DFT (r2SCAN) run on ScMg₂Pt in Fm-3m finished: density = 6.78 g/cm³, energy above competing phases = 172 meV/atom, cohesive energy = 3.82 eV/atom, states at Fermi level = 0.44 per eV per atom
DFT (r2SCAN) run on Y₅ZrN₄ in C2/m finished: density = 5.63 g/cm³, energy above competing phases = 87 meV/atom, cohesive energy = 6.04 eV/atom, states at Fermi level = 0.32 per eV per atom